Computed values

We ran rVV10 on C<sub>4</sub>H<sub>3</sub>BrN<sub>2</sub> (P2<sub>1</sub>/c, No. 14) (remark: without LO-TO splitting) and found that its maximum zone-center phonon frequency (no LO-TO splitting) is 3085 cm^-1.
We ran SevenNet-0+D3(BJ) (machine-learned potential) on Cs<sub>2</sub>MgCdAg<sub>2</sub>S<sub>4</sub> (C222, No. 21) (remark: without LO-TO splitting) and found that its maximum zone-center phonon frequency (no LO-TO splitting) is 318 cm^-1.
When Si<sub>2</sub>H<sub>2</sub>Cl<sub>4</sub> (P2<sub>1</sub>/c, No. 14) (at 2 GPa) is calculated with SevenNet-0+D3(BJ) (machine-learned potential) (remark: without LO-TO splitting), the maximum zone-center phonon frequency (no LO-TO splitting) is 2085 cm^-1.
We ran DFT (PBEsol) on Rb<sub>2</sub>CdZnF<sub>6</sub> (Fm-3m, No. 225) (remark: without LO-TO splitting) and found that its maximum zone-center phonon frequency (no LO-TO splitting) is 496 cm^-1.
When Cu<sub>9</sub>Se<sub>8</sub> (Fm-3m, No. 225) is calculated with SevenNet-l3i5 (machine-learned potential) (remark: without LO-TO splitting), the maximum zone-center phonon frequency (no LO-TO splitting) is 215 cm^-1.
We ran PET-OMat-S (machine-learned potential) on TaNbCo<sub>3</sub>Ni<sub>3</sub> (Amm2, No. 38) (remark: without LO-TO splitting) and found that its maximum zone-center phonon frequency (no LO-TO splitting) is 276 cm^-1.
When CaAuGa6 (P4/mmm) is calculated with MACE-MPA-0 (machine-learned potential) (remark: without LO-TO splitting), the maximum zone-center phonon frequency (no LO-TO splitting) is 219 cm^-1.
We ran MACE-MPA-0 (machine-learned potential) on SnHgZn<sub>2</sub>Te<sub>2</sub>Se<sub>2</sub> (P1, No. 1) (remark: without LO-TO splitting) and found that its maximum zone-center phonon frequency (no LO-TO splitting) is 197 cm^-1.
We ran DFT (PBEsol) on Li<sub>3</sub>NbO<sub>8</sub> (I-42m, No. 121) (remark: without LO-TO splitting) and found that its maximum zone-center phonon frequency (no LO-TO splitting) is 913 cm^-1.
We ran GFN1-xTB (tight binding) on Ga5P2As2Sb (R3m) (remark: without LO-TO splitting) and found that its maximum zone-center phonon frequency (no LO-TO splitting) is 331 cm^-1.
We ran PET-OMAD-S (machine-learned potential) on CdPb<sub>4</sub>S<sub>4</sub>Se (R3m, No. 160) (remark: without LO-TO splitting) and found that its maximum zone-center phonon frequency (no LO-TO splitting) is 227 cm^-1.
When Zr<sub>3</sub>W<sub>2</sub> (I4/mmm, No. 139) is calculated with HSE06 hybrid DFT (remark: without LO-TO splitting), the maximum zone-center phonon frequency (no LO-TO splitting) is 223 cm^-1.